PBEsol on rescaled r2SCAN geometries run on added chlorine atom in amorphous TiSi, average over simulation cells, lowest-energy site half occupied, in equilibrium with Cl₂ treated as an ideal gas (remark: not checked against measurements; a site's energy may be too low, if the glass itself settled; a most stable site has a host atom moved to another place, and a lower one may have been missed; a learned potential made the glass) finished: log₁₀(p/bar) of the gas at 25 °C = -9.1, log₁₀(p/bar) of the gas at 100 °C = -5.4, log₁₀(p/bar) of the gas at 400 °C = 1.0
r2SCAN with HSE06 band edges run on cubic boron arsenide, point defect Mnᵢ (remark: a lower state may be missing) finished: zero-phonon line energy E_ZPL for capture of an electron by the defect with charge +1 = 1.00 eV, relaxation energy E_rel (electron capture, initial charge +1) = 0.07 eV, PL band width W(300 K) for electron capture by the +1 state = 0.14 eV
DLPNO-CCSD(T)/CBS//B3LYP-D4 plus ωB97M-V/SMD solvation run on reaction of Hf(OH)₃(OHfF₂(OH)) with H₂O₂ in water to yield HfF₂(OH)(OOH) and Hf(OH)₄, 1 M undissociated species in pure water, implicit solvent only (remark: checked against only a few measurements) finished: ΔG of reaction (25 °C) = 9.1 kJ/mol
DFT-r2SCAN run on 4H-silicon carbide, point defect Cd_Si, 4H, q = -2, Si site (4 × C at 1.88–1.89 Å) (remark: such values missed their lab check; the frozen core may make Si's shifts 10 to 20% too large) finished: initial-state Si 2p core-level binding energy shift relative to the pristine crystal, averaged over 9 atoms at 3.1 Å from the defect center (lower value of 2 inequivalent site types at that distance) = -0.97 eV, initial-state Si 2p core-level binding energy shift relative to the pristine crystal, averaged over 3 atoms at 3.1 Å from the defect center (higher value of 2 inequivalent site types at that distance) = -0.91 eV